{"formula": "Nb diffusion along the [1-210] symmetric tilt boundary with a (10-11) boundary plane in hcp Ru", "xc": "RPBE", "remark": "the same calculation in r2SCAN missed its lab check", "relative stability of substitutional Nb (energy above the lowest-energy Nb state there) [eV]": 0.00, "energy of the Nb_Ru–V_Ru pair relative to the most stable Nb state there [eV]": 1.82}